Relaxed structures from a DFT study of these cases:
- an S vacancy with added 2 H near the interface of amorphous SiO2 on monolayer MoS2
- an S vacancy near the interface of amorphous SiO2 on monolayer MoS2

They can include metastable forms and reference structures, such as a clean host or a free molecule. Learned potentials proposed many of the starting structures, and made any amorphous part.

A periodic cell (H10Mo16O86S31Si41, charge -1, net moment 1 μB), relaxed in r2SCAN+rVV10:
184
Lattice="12.6898 0 0 0 10.9897 0 0 0 22.2049" pbc="T T T"
S 0.8 0.007 1.442
S 2.405 2.766 1.367
S 5.596 2.773 1.413
S 11.909 2.776 1.439
S 0.77 5.532 1.42
S 3.981 5.501 1.425
S 3.994 10.954 1.427
S 7.163 0.012 1.47
S 10.332 0.018 1.482
S 8.756 2.765 1.467
S 7.162 5.514 1.47
S 10.323 5.526 1.48
S 2.39 8.228 1.478
S 5.577 8.242 1.47
S 8.746 8.275 1.489
S 11.899 8.265 1.49
Mo 3.978 1.829 2.896
Mo 2.335 4.587 2.937
Mo 0.851 1.872 2.952
Mo 7.156 1.851 3.005
Mo 10.342 1.858 3.025
Mo 5.557 4.59 2.993
Mo 8.742 4.594 3.03
Mo 11.92 4.613 3.008
Mo 0.798 7.32 3.028
Mo 3.976 7.31 3.009
Mo 7.162 7.339 3.033
Mo 10.322 7.352 3.044
Mo 2.386 10.073 2.997
Mo 5.574 10.074 3.02
Mo 8.74 10.095 3.041
Mo 11.926 10.103 3.034
H 2.185 3.02 3.915
S 3.927 0.092 4.478
S 5.499 2.756 4.516
S 11.99 2.776 4.542
S 3.927 5.436 4.536
S 7.143 0.032 4.58
S 10.334 0.025 4.574
S 0.848 0.079 4.569
S 8.742 2.762 4.582
S 0.822 5.461 4.58
S 7.138 5.494 4.57
S 10.336 5.506 4.581
S 2.395 8.241 4.563
S 5.554 8.23 4.567
S 8.735 8.262 4.602
S 11.922 8.263 4.597
H 4.063 10.772 5.817
H 5.052 9.011 6.597
H 11.135 6.436 6.785
O 11.06 1.356 7.15
O 4.763 9.742 7.172
H 10.922 0.448 7.436
O 10.957 3.923 7.694
O 10.997 6.587 7.732
H 10.303 8.362 7.758
O 0.629 2.679 7.925
O 9.783 9.178 7.862
Si 11.681 2.525 8.051
O 7.266 9.899 8.093
Si 5.704 10.128 8.436
Si 10.809 5.238 8.629
O 5.322 0.661 8.811
Si 8.478 9.084 8.804
O 3.109 2.127 8.902
O 8.055 7.556 9.127
Si 1.545 2.32 9.22
O 9.327 5.262 9.292
O 5.5 3.165 9.478
O 6.607 5.439 9.527
Si 4.57 1.86 9.569
O 11.412 2.229 9.651
O 5.396 9.171 9.696
O 0.944 0.902 9.807
O 11.969 5.161 9.758
Si 8.046 6.111 9.818
O 8.753 9.781 10.239
Si 5.534 4.537 10.326
O 4.052 5.165 10.314
O 1.295 3.471 10.357
Si 12.157 1.06 10.489
O 1.63 6.06 10.468
O 11.213 10.736 10.459
Si 0.554 4.875 10.697
O 3.619 7.669 10.842
Si 4.523 8.96 11.02
Si 3.1 6.188 11.11
Si 9.724 10.694 11.112
O 9.13 1.225 11.178
O 4.416 1.615 11.165
O 3.513 10.199 11.265
O 8.111 6.09 11.441
O 5.869 4.372 11.915
O 12.45 1.461 12.035
O 10.557 6.013 12.011
Si 3.768 0.531 12.169
O 9.157 3.677 12.2
O 0.157 4.974 12.288
O 5.548 8.824 12.274
O 6.993 2.146 12.431
Si 8.618 2.159 12.403
Si 9.151 5.302 12.384
O 0.78 10.065 12.546
O 9.791 10.121 12.634
O 2.379 1.141 12.711
O 3.064 5.907 12.717
O 12.562 7.602 12.766
Si 0.852 0.659 12.922
Si 11.89 6.138 12.912
Si 6.069 3.297 13.1
O 4.784 0.078 13.354
Si 0.714 8.762 13.499
Si 5.829 9.831 13.518
O 7.338 10.379 13.527
O 9.085 1.376 13.766
O 4.67 2.783 13.753
O 2.226 8.205 13.75
Si 8.883 10.742 13.84
O 8.879 5.604 13.937
Si 2.773 6.711 14.094
O 6.905 3.885 14.369
O 0.449 0.869 14.462
O 11.421 6.009 14.46
O 4.167 6.801 14.929
O 5.605 9.032 14.891
O 0.06 9.273 14.908
O 1.614 6.013 15.01
Si 9.918 6.06 15.085
O 9.347 10.126 15.238
Si 4.083 2.847 15.274
O 2.844 3.851 15.297
O 9.34 7.501 15.536
Si 0.286 10.726 15.61
O 3.583 1.397 15.774
Si 4.865 7.949 15.831
Si 6.799 3.659 15.974
Si 1.835 4.819 16.094
O 5.228 3.413 16.276
O 9.95 5.011 16.309
Si 9.247 8.918 16.305
O 7.631 2.34 16.448
O 11.778 0.225 16.531
O 1.655 10.691 16.46
O 0.535 3.945 16.555
O 3.72 8.722 16.673
O 7.404 4.908 16.817
O 5.956 7.382 16.902
Si 2.688 0.824 16.996
O 7.858 9.134 17.132
O 10.524 8.936 17.267
Si 8.884 4.916 17.526
O 2.483 5.426 17.457
O 9.626 1.101 17.641
O 1.887 2.015 17.725
Si 11.185 0.822 17.906
Si 8.396 2.105 17.875
Si 0.633 3.031 17.924
O 3.649 0.053 18.035
Si 6.682 8.382 17.984
Si 3.866 9.439 18.126
O 11.986 2.19 18.253
O 9.015 3.535 18.349
O 9.194 6.175 18.457
O 5.444 9.287 18.56
O 12.673 8.474 18.678
Si 11.166 9.072 18.745
H 6.722 0.923 18.846
O 7.39 1.589 19.022
Si 2.121 5.236 19.046
O 0.998 4.046 19.128
O 2.724 8.796 19.061
O 11.295 10.671 19.06
O 7.417 7.789 19.291
Si 1.304 8.183 19.595
O 1.484 6.579 19.657
Si 8.9 7.209 19.67
O 10.115 8.298 19.718
O 3.498 4.842 19.786
H 3.542 4.856 20.747
O 0.924 8.851 21.002
O 8.877 6.492 21.096
H 8.077 6.121 21.484
H 1.526 8.761 21.756

A periodic cell (H10Mo16O86S31Si41, charge -1, net moment 1 μB), relaxed in r2SCAN+rVV10:
184
Lattice="12.6898 0 0 0 10.9897 0 0 0 22.2049" pbc="T T T"
H 2.114 3.021 0.181
S 3.937 0.053 1.39
S 5.581 2.89 1.388
S 0.738 0.129 1.467
S 7.103 0.123 1.467
S 10.271 0.143 1.501
S 2.315 2.895 1.526
S 8.693 2.893 1.474
S 11.814 2.918 1.46
S 3.903 5.612 1.454
S 7.091 5.631 1.476
S 0.688 5.674 1.46
S 10.25 5.659 1.499
S 5.501 8.342 1.475
S 2.327 8.357 1.513
S 8.679 8.39 1.496
S 11.831 8.402 1.518
Mo 3.991 1.917 2.835
Mo 0.714 2.008 2.991
Mo 7.095 1.973 3.005
Mo 10.259 1.99 3.04
Mo 2.239 4.731 2.994
Mo 5.498 4.678 2.999
Mo 8.669 4.719 3.041
Mo 11.826 4.748 3.037
Mo 3.909 7.418 3.031
Mo 7.09 7.456 3.036
Mo 2.355 10.22 3.014
Mo 5.492 10.194 3.002
Mo 8.67 10.212 3.043
Mo 0.724 7.466 3.058
Mo 10.248 7.48 3.065
Mo 11.865 10.236 3.062
H 1.84 3.215 3.992
S 3.903 0.221 4.526
S 5.422 2.846 4.526
S 7.063 0.143 4.571
S 0.807 0.208 4.586
S 10.25 0.151 4.588
S 8.656 2.887 4.596
S 11.872 2.915 4.578
S 3.872 5.54 4.566
S 0.723 5.62 4.619
S 7.058 5.612 4.578
S 10.241 5.638 4.607
S 2.342 8.384 4.585
S 5.485 8.36 4.568
S 8.651 8.386 4.609
S 11.847 8.401 4.625
H 4.903 9.043 6.59
H 10.593 0.95 6.889
H 11.678 6.524 7.034
O 11.469 1.245 7.155
O 4.631 9.611 7.326
O 11.011 3.897 7.694
H 10.291 8.28 7.694
O 9.731 9.073 7.73
O 11.097 6.57 7.804
Si 11.804 2.53 8.045
O 0.739 2.747 7.972
O 7.237 9.805 7.998
Si 5.696 10.054 8.437
Si 10.878 5.198 8.656
Si 8.467 9.031 8.719
O 5.394 0.612 8.806
O 3.182 2.096 8.929
O 8.066 7.519 9.136
Si 1.627 2.295 9.257
O 9.387 5.255 9.281
O 5.577 3.104 9.494
O 6.662 5.383 9.524
Si 4.645 1.798 9.571
O 11.462 2.209 9.627
O 0.99 0.872 9.787
O 12.025 5.056 9.795
Si 8.09 6.076 9.816
O 5.527 9.189 9.797
O 8.776 9.788 10.119
Si 5.585 4.485 10.319
O 4.1 5.106 10.292
Si 12.191 1.017 10.446
O 1.378 3.41 10.433
O 11.244 10.698 10.426
O 1.672 6.005 10.475
Si 0.615 4.808 10.738
O 3.674 7.621 10.761
Si 4.562 8.909 11.036
Si 9.741 10.655 11.038
O 9.157 1.19 11.137
Si 3.158 6.148 11.075
O 4.482 1.543 11.168
O 3.531 10.133 11.278
O 8.163 6.041 11.44
O 5.908 4.336 11.914
O 12.474 1.414 12.002
O 10.608 5.949 12.024
Si 3.799 0.475 12.16
O 9.198 3.621 12.193
O 0.217 4.931 12.328
O 5.509 8.722 12.348
O 7.031 2.103 12.426
Si 8.655 2.103 12.377
Si 9.196 5.244 12.38
O 0.802 10.024 12.525
O 9.771 10.046 12.552
O 2.408 1.102 12.683
O 3.147 5.899 12.691
O 12.591 7.556 12.777
Si 0.88 0.622 12.887
Si 11.933 6.088 12.934
Si 6.104 3.252 13.087
O 4.797 0.028 13.364
Si 0.747 8.728 13.484
Si 5.83 9.774 13.54
O 7.343 10.31 13.512
O 9.118 1.296 13.728
O 4.706 2.732 13.738
O 2.264 8.181 13.731
Si 8.898 10.663 13.783
O 8.916 5.536 13.936
Si 2.817 6.688 14.062
O 0.487 0.836 14.433
O 6.923 3.846 14.366
O 11.45 5.963 14.481
O 1.637 5.971 14.944
O 4.184 6.776 14.942
O 5.619 9.022 14.945
O 0.096 9.241 14.894
Si 9.941 5.998 15.09
Si 4.104 2.799 15.246
O 9.382 10.042 15.177
O 2.867 3.806 15.256
O 9.346 7.43 15.546
Si 0.298 10.701 15.58
O 3.59 1.355 15.751
Si 4.872 7.92 15.854
Si 6.813 3.614 15.966
Si 1.844 4.778 16.026
O 5.238 3.36 16.27
O 9.96 4.954 16.322
Si 9.273 8.866 16.275
O 7.654 2.299 16.436
O 11.764 0.201 16.471
O 0.545 3.901 16.489
O 1.641 10.679 16.476
O 3.721 8.681 16.703
O 7.404 4.861 16.824
O 5.966 7.352 16.926
Si 2.697 0.8 16.98
O 7.889 9.106 17.11
O 10.559 8.893 17.233
O 2.48 5.391 17.393
Si 8.886 4.872 17.533
O 9.631 1.049 17.646
O 1.925 2.016 17.71
Si 11.198 0.777 17.864
Si 8.403 2.058 17.869
Si 0.638 3.004 17.867
O 3.66 0.042 18.026
Si 6.709 8.372 17.974
Si 3.889 9.429 18.136
O 12.004 2.149 18.201
O 9.008 3.489 18.359
O 9.189 6.128 18.467
O 5.479 9.297 18.543
O 0.025 8.422 18.653
Si 11.208 9.025 18.708
H 6.86 0.747 18.881
O 7.372 1.551 19.001
Si 2.131 5.199 18.985
O 11.345 10.627 19.014
O 0.985 4.032 19.069
O 2.756 8.807 19.096
O 7.447 7.794 19.285
H 4.018 4.091 19.492
O 1.567 6.55 19.627
Si 1.339 8.15 19.59
Si 8.92 7.191 19.663
O 10.155 8.259 19.684
O 3.459 4.8 19.817
O 0.913 8.776 21
O 8.886 6.495 21.099
H 8.071 6.205 21.525
H 1.496 8.691 21.772

A periodic cell (H10Mo16O86S31Si41), relaxed in r2SCAN+rVV10:
184
Lattice="12.6898 0 0 0 10.9897 0 0 0 22.2049" pbc="T T T"
S 2.371 2.792 1.434
S 0.763 0.049 1.522
S 3.973 0.018 1.499
S 5.518 2.777 1.532
S 11.913 2.768 1.536
S 3.972 5.546 1.492
S 10.292 5.537 1.549
S 0.741 5.566 1.477
S 2.368 8.265 1.546
S 7.124 0.043 1.563
S 10.299 0.041 1.565
S 8.715 2.78 1.555
S 7.125 5.526 1.555
S 5.551 8.28 1.559
S 8.714 8.294 1.563
S 11.867 8.3 1.558
Mo 3.851 1.805 3.018
Mo 2.331 4.639 2.977
Mo 0.905 1.847 3.058
Mo 7.112 1.874 3.103
Mo 10.312 1.874 3.107
Mo 5.505 4.62 3.084
Mo 8.714 4.609 3.11
Mo 11.907 4.632 3.071
Mo 3.944 7.342 3.088
Mo 0.77 7.356 3.09
Mo 7.14 7.357 3.112
Mo 10.297 7.368 3.113
Mo 2.368 10.111 3.072
Mo 5.527 10.12 3.108
Mo 8.707 10.112 3.122
Mo 11.898 10.13 3.119
H 2.281 3.114 3.998
S 3.88 0.083 4.65
S 5.424 2.761 4.601
S 11.993 2.786 4.593
S 0.806 5.493 4.629
S 3.884 5.477 4.615
S 10.317 5.518 4.648
S 2.359 8.274 4.635
S 5.53 8.256 4.638
S 10.297 0.045 4.657
S 0.846 0.076 4.664
S 7.111 0.055 4.669
S 8.713 2.785 4.67
S 7.107 5.509 4.654
S 8.715 8.275 4.678
S 11.895 8.281 4.667
H 5.185 9.008 6.425
H 4.388 10.4 6.436
H 11.604 6.58 7.005
O 11.258 1.323 7.129
O 4.831 9.722 7.065
H 10.759 0.572 7.464
O 10.968 3.944 7.678
H 10.303 8.36 7.73
O 11.034 6.625 7.783
O 9.773 9.172 7.827
O 0.662 2.768 7.933
Si 11.723 2.56 8.04
O 7.269 9.896 8.06
Si 5.745 10.17 8.444
Si 10.831 5.247 8.636
O 5.294 0.684 8.705
Si 8.491 9.077 8.791
O 3.117 2.15 8.885
O 8.03 7.57 9.123
Si 1.555 2.345 9.223
O 9.338 5.301 9.258
Si 4.573 1.881 9.54
O 5.528 3.161 9.454
O 6.615 5.442 9.507
O 11.412 2.237 9.624
O 5.308 9.159 9.586
O 0.945 0.912 9.758
O 11.978 5.114 9.772
Si 8.049 6.117 9.809
O 8.741 9.81 10.205
Si 5.545 4.536 10.306
O 4.056 5.145 10.28
O 1.316 3.456 10.396
O 11.208 10.738 10.41
Si 12.16 1.057 10.45
O 1.631 6.042 10.464
Si 0.559 4.857 10.723
O 3.629 7.644 10.804
Si 4.503 8.949 10.974
O 4.455 1.569 11.119
Si 3.108 6.164 11.089
Si 9.73 10.706 11.087
O 9.134 1.234 11.152
O 3.499 10.185 11.222
O 8.121 6.09 11.428
O 5.874 4.369 11.891
O 12.453 1.445 11.999
O 10.564 6.009 12.008
Si 3.77 0.513 12.134
O 9.162 3.678 12.178
O 5.593 8.851 12.169
O 0.161 4.969 12.308
O 7.001 2.149 12.416
Si 8.627 2.162 12.386
Si 9.157 5.301 12.377
O 0.791 10.057 12.513
O 9.8 10.12 12.599
O 2.384 1.143 12.653
O 3.095 5.895 12.694
O 12.563 7.597 12.757
Si 0.86 0.652 12.887
Si 11.89 6.137 12.923
Si 6.072 3.297 13.082
O 4.78 0.05 13.316
Si 0.727 8.757 13.473
Si 5.848 9.818 13.459
O 7.347 10.383 13.484
O 9.098 1.372 13.742
O 4.67 2.768 13.715
O 2.243 8.198 13.704
Si 8.893 10.738 13.812
O 8.875 5.591 13.929
Si 2.775 6.702 14.065
O 0.473 0.864 14.43
O 6.888 3.898 14.354
O 11.408 6.013 14.467
O 5.624 8.978 14.804
O 1.589 6.007 14.947
O 4.149 6.788 14.93
O 0.083 9.27 14.884
Si 9.902 6.053 15.086
Si 4.066 2.843 15.23
O 2.83 3.852 15.237
O 9.353 10.112 15.204
O 9.312 7.491 15.527
Si 0.284 10.727 15.581
O 3.555 1.396 15.726
Si 4.869 7.951 15.794
Si 6.778 3.657 15.957
Si 1.807 4.811 16.029
O 5.203 3.404 16.248
O 9.926 5.011 16.317
Si 9.245 8.915 16.282
O 7.616 2.336 16.412
O 11.75 0.218 16.472
O 0.511 3.928 16.485
O 1.629 10.707 16.469
O 3.746 8.774 16.619
O 7.375 4.898 16.819
O 5.955 7.399 16.878
Si 2.677 0.841 16.968
O 7.86 9.155 17.11
O 10.53 8.916 17.239
O 2.445 5.422 17.392
Si 8.856 4.902 17.53
O 9.606 1.083 17.603
O 1.898 2.05 17.699
Si 8.373 2.084 17.841
Si 11.168 0.811 17.854
Si 0.609 3.034 17.864
O 3.654 0.087 18.006
Si 6.681 8.401 17.956
Si 3.876 9.472 18.083
O 11.975 2.178 18.194
O 8.981 3.51 18.338
O 9.166 6.137 18.491
O 5.451 9.318 18.528
O 12.677 8.473 18.681
Si 11.168 9.065 18.718
H 6.797 0.79 18.818
O 7.35 1.56 18.972
Si 2.102 5.227 18.988
O 2.73 8.826 19.01
O 11.292 10.669 19.015
O 0.957 4.059 19.067
O 7.413 7.805 19.264
O 1.54 6.589 19.613
Si 1.33 8.188 19.566
H 3.839 3.991 19.697
Si 8.888 7.221 19.663
O 10.114 8.297 19.694
O 3.429 4.849 19.825
O 0.979 8.823 21
O 8.845 6.569 21.127
H 8.052 6.128 21.448
H 1.598 8.703 21.733

A periodic cell (H10Mo16O86S31Si41), relaxed in r2SCAN+rVV10:
184
Lattice="12.6898 0 0 0 10.9897 0 0 0 22.2049" pbc="T T T"
S 2.483 2.697 1.427
S 5.645 2.681 1.474
S 8.826 2.676 1.512
S 12.015 2.67 1.503
S 4.047 5.424 1.478
S 7.219 5.421 1.517
S 10.387 5.445 1.508
S 0.848 5.466 1.451
S 2.464 8.158 1.515
S 5.65 8.156 1.511
S 8.815 8.194 1.532
S 11.97 8.206 1.533
S 4.08 10.877 1.46
S 7.24 10.919 1.516
S 10.408 10.93 1.532
S 0.872 10.962 1.508
Mo 4.011 1.708 2.952
Mo 2.381 4.524 2.984
Mo 5.61 4.505 3.049
Mo 11.996 4.536 3.036
Mo 2.468 10.003 3.039
Mo 0.983 1.816 3.05
Mo 7.223 1.764 3.054
Mo 10.417 1.775 3.076
Mo 8.812 4.508 3.067
Mo 4.045 7.237 3.054
Mo 0.867 7.255 3.066
Mo 7.232 7.252 3.074
Mo 10.395 7.271 3.081
Mo 5.65 9.988 3.063
Mo 8.815 10.011 3.088
Mo 12.002 10.039 3.09
H 2.204 3.03 4.036
S 4.011 10.965 4.547
S 0.941 0 4.625
S 5.55 2.656 4.558
S 8.81 2.683 4.628
S 12.064 2.711 4.583
S 0.872 5.404 4.62
S 3.982 5.369 4.58
S 7.207 5.406 4.615
S 10.404 5.421 4.612
S 5.631 8.146 4.613
S 2.462 8.171 4.606
S 8.809 8.172 4.643
S 11.991 8.187 4.638
S 7.218 10.936 4.628
S 10.403 10.936 4.629
H 4.175 10.602 5.905
H 4.973 8.922 6.7
O 11.144 1.374 7.123
H 11.674 6.654 7.088
O 4.715 9.734 7.168
H 10.777 0.561 7.485
O 10.954 3.973 7.672
H 10.252 8.4 7.732
O 10.999 6.654 7.776
O 9.724 9.214 7.809
O 0.624 2.756 7.928
Si 11.681 2.578 8.046
O 7.221 9.927 8.051
Si 5.672 10.166 8.432
Si 10.807 5.275 8.633
O 5.28 0.703 8.742
Si 8.435 9.119 8.776
O 3.085 2.163 8.882
O 8.014 7.595 9.103
Si 1.527 2.354 9.223
O 9.312 5.324 9.243
O 5.483 3.193 9.446
Si 4.547 1.894 9.542
O 6.593 5.464 9.493
O 11.377 2.256 9.627
O 5.378 9.222 9.695
O 0.909 0.931 9.773
O 11.957 5.143 9.763
Si 8.024 6.147 9.794
O 8.713 9.829 10.199
Si 5.516 4.566 10.294
O 4.035 5.196 10.269
O 1.286 3.481 10.382
O 11.177 10.762 10.425
Si 12.125 1.083 10.464
O 1.607 6.072 10.452
Si 0.54 4.885 10.715
O 3.59 7.698 10.776
Si 4.484 8.986 11.008
O 4.407 1.624 11.131
Si 3.085 6.216 11.074
Si 9.691 10.725 11.088
O 9.104 1.257 11.155
O 3.473 10.223 11.245
O 8.099 6.115 11.413
O 5.846 4.402 11.88
O 12.418 1.485 12.008
O 10.542 6.029 11.999
Si 3.739 0.558 12.144
O 9.133 3.702 12.182
O 0.143 5.001 12.3
O 5.497 8.836 12.268
O 6.968 2.178 12.412
Si 8.593 2.185 12.386
Si 9.131 5.327 12.367
O 0.75 10.096 12.518
O 9.752 10.14 12.603
O 2.35 1.179 12.671
O 3.074 5.951 12.681
O 12.535 7.629 12.753
Si 0.826 0.69 12.895
Si 11.867 6.165 12.913
Si 6.04 3.33 13.07
O 4.752 0.104 13.33
Si 0.692 8.793 13.472
Si 5.792 9.854 13.504
O 7.303 10.394 13.503
O 9.054 1.392 13.745
O 4.64 2.809 13.712
O 2.21 8.243 13.708
Si 8.848 10.758 13.816
O 8.848 5.631 13.917
Si 2.752 6.748 14.055
O 6.859 3.932 14.343
O 0.433 0.899 14.438
O 11.385 6.04 14.458
O 1.569 6.042 14.935
O 4.124 6.836 14.925
O 5.564 9.068 14.884
O 0.046 9.302 14.886
Si 9.879 6.083 15.074
Si 4.04 2.877 15.225
O 2.8 3.879 15.234
O 9.317 10.141 15.212
O 9.294 7.519 15.531
Si 0.254 10.757 15.583
O 3.535 1.428 15.727
Si 4.823 7.986 15.823
Si 6.749 3.696 15.945
Si 1.781 4.846 16.017
O 5.176 3.443 16.244
O 9.899 5.034 16.3
Si 9.218 8.941 16.288
O 7.588 2.377 16.409
O 11.727 0.245 16.488
O 0.485 3.966 16.483
O 1.606 10.735 16.462
O 3.683 8.762 16.671
O 7.346 4.939 16.805
O 5.916 7.424 16.897
Si 2.652 0.87 16.962
O 7.835 9.17 17.125
O 10.502 8.949 17.249
O 2.421 5.461 17.38
Si 8.828 4.942 17.512
O 9.58 1.132 17.603
O 1.87 2.078 17.692
Si 8.345 2.13 17.836
Si 11.14 0.851 17.859
Si 0.587 3.069 17.859
O 3.626 0.116 18.004
Si 6.649 8.426 17.968
Si 3.841 9.501 18.109
O 11.951 2.217 18.199
O 8.945 3.559 18.338
O 9.141 6.189 18.459
O 5.421 9.348 18.542
O 12.644 8.521 18.711
Si 11.132 9.108 18.729
H 6.765 0.837 18.803
O 7.322 1.602 18.969
Si 2.08 5.267 18.974
O 11.249 10.711 19.027
O 0.942 4.094 19.061
O 2.699 8.885 19.064
O 7.379 7.828 19.28
H 3.876 4.083 19.61
O 1.511 6.624 19.605
Si 1.298 8.224 19.586
Si 8.862 7.248 19.652
O 10.078 8.336 19.704
O 3.413 4.899 19.81
O 0.947 8.825 21.038
O 8.838 6.558 21.102
H 8.064 6.066 21.392
H 1.607 8.733 21.737

A periodic cell (H10Mo16O86S31Si41), relaxed in r2SCAN+rVV10:
184
Lattice="12.6898 0 0 0 10.9897 0 0 0 22.2049" pbc="T T T"
S 2.386 2.752 1.422
S 0.798 0.031 1.534
S 8.741 2.74 1.532
S 11.891 2.739 1.489
S 5.594 2.76 1.481
S 0.795 5.522 1.493
S 3.93 5.469 1.532
S 7.133 5.494 1.535
S 10.299 5.513 1.522
S 3.971 10.949 1.498
S 7.145 10.98 1.534
S 10.324 10.987 1.545
S 2.382 8.232 1.572
S 5.548 8.219 1.552
S 8.727 8.255 1.55
S 11.904 8.251 1.553
Mo 3.986 1.834 2.966
Mo 0.81 1.961 3.032
Mo 2.262 4.507 3.036
Mo 11.897 4.589 3.05
Mo 7.142 1.832 3.077
Mo 10.334 1.839 3.093
Mo 5.542 4.552 3.072
Mo 8.726 4.575 3.084
Mo 0.791 7.309 3.109
Mo 3.95 7.294 3.1
Mo 7.149 7.317 3.101
Mo 10.313 7.334 3.098
Mo 2.389 10.093 3.088
Mo 5.551 10.072 3.085
Mo 8.728 10.075 3.101
Mo 11.913 10.089 3.097
H 2.618 2.618 3.963
S 7.134 0.01 4.644
S 10.321 0.002 4.639
S 0.822 0.116 4.608
S 3.945 0.088 4.602
S 5.501 2.732 4.609
S 8.733 2.747 4.644
S 11.957 2.804 4.628
S 3.882 5.396 4.602
S 7.126 5.471 4.638
S 10.315 5.488 4.627
S 5.546 8.217 4.637
S 0.771 5.426 4.661
S 2.378 8.248 4.653
S 8.728 8.24 4.66
S 11.906 8.246 4.664
H 5.201 9.023 6.417
H 4.456 10.445 6.383
H 11.563 6.591 6.971
O 4.854 9.755 7.035
O 11.059 1.392 7.153
H 10.914 0.495 7.471
O 10.951 3.969 7.687
H 10.283 8.348 7.733
O 11.01 6.646 7.761
O 9.773 9.173 7.839
O 0.619 2.732 7.916
Si 11.673 2.572 8.053
O 7.272 9.93 8.074
Si 5.741 10.194 8.434
Si 10.815 5.278 8.631
O 5.277 0.704 8.696
Si 8.487 9.097 8.799
O 3.094 2.164 8.869
O 8.005 7.595 9.126
Si 1.531 2.353 9.209
O 9.326 5.333 9.261
O 5.507 3.179 9.444
Si 4.55 1.899 9.529
O 6.602 5.456 9.506
O 11.409 2.264 9.648
O 5.281 9.174 9.56
O 0.935 0.927 9.774
O 11.968 5.16 9.761
Si 8.032 6.141 9.811
O 8.744 9.819 10.216
Si 5.532 4.549 10.303
O 4.043 5.159 10.281
O 1.297 3.484 10.364
O 11.205 10.761 10.42
Si 12.154 1.082 10.471
O 1.625 6.069 10.462
Si 0.549 4.886 10.709
O 3.634 7.657 10.815
Si 4.501 8.969 10.963
O 4.433 1.589 11.108
Si 3.101 6.181 11.093
Si 9.727 10.724 11.095
O 9.126 1.25 11.158
O 3.492 10.199 11.219
O 8.103 6.111 11.43
O 5.864 4.378 11.887
O 12.449 1.468 12.018
O 10.549 6.025 12.004
Si 3.762 0.529 12.129
O 5.607 8.885 12.144
O 9.145 3.696 12.178
O 0.149 4.987 12.294
O 6.99 2.159 12.419
Si 8.616 2.178 12.39
Si 9.141 5.319 12.376
O 0.78 10.073 12.521
O 9.8 10.142 12.609
O 2.379 1.154 12.66
O 3.081 5.904 12.696
O 12.548 7.613 12.757
Si 0.856 0.666 12.9
Si 11.878 6.151 12.915
Si 6.06 3.308 13.081
O 4.78 0.069 13.306
Si 5.848 9.837 13.447
Si 0.715 8.77 13.477
O 7.347 10.4 13.493
O 9.091 1.393 13.747
O 4.659 2.781 13.716
O 2.229 8.207 13.707
Si 8.892 10.758 13.819
O 8.861 5.612 13.928
Si 2.762 6.712 14.067
O 0.474 0.876 14.443
O 6.878 3.91 14.352
O 11.399 6.02 14.46
O 5.612 8.985 14.782
O 4.137 6.798 14.931
O 0.073 9.281 14.89
O 1.578 6.016 14.95
Si 9.895 6.067 15.082
Si 4.057 2.853 15.232
O 2.822 3.862 15.242
O 9.354 10.131 15.211
O 9.314 7.508 15.526
Si 0.279 10.736 15.591
O 3.545 1.405 15.726
Si 4.862 7.966 15.785
Si 6.77 3.668 15.956
Si 1.799 4.821 16.033
O 5.196 3.411 16.249
O 9.916 5.021 16.308
Si 9.245 8.93 16.284
O 7.611 2.348 16.411
O 11.746 0.23 16.482
O 0.503 3.938 16.491
O 1.623 10.713 16.48
O 3.746 8.794 16.612
O 7.366 4.91 16.817
O 5.951 7.415 16.867
Si 2.671 0.851 16.972
O 7.857 9.167 17.109
O 10.527 8.927 17.246
O 2.437 5.434 17.395
Si 8.85 4.914 17.524
O 9.6 1.096 17.608
O 1.891 2.059 17.703
Si 8.367 2.098 17.841
Si 11.161 0.822 17.862
Si 0.603 3.044 17.871
O 3.651 0.1 18.009
Si 6.677 8.412 17.95
Si 3.873 9.484 18.08
O 11.969 2.189 18.204
O 8.975 3.525 18.337
O 9.165 6.153 18.479
O 5.447 9.328 18.526
O 12.671 8.486 18.695
Si 11.162 9.077 18.726
H 6.793 0.805 18.822
O 7.342 1.578 18.973
Si 2.097 5.238 18.991
O 2.727 8.833 19.004
O 11.282 10.68 19.024
O 0.954 4.069 19.073
O 7.406 7.811 19.258
O 1.535 6.599 19.618
Si 1.329 8.199 19.571
H 3.836 4.003 19.697
Si 8.882 7.229 19.657
O 10.105 8.307 19.699
O 3.427 4.861 19.825
O 0.99 8.837 21.007
O 8.836 6.564 21.115
H 8.042 6.122 21.433
H 1.617 8.734 21.735
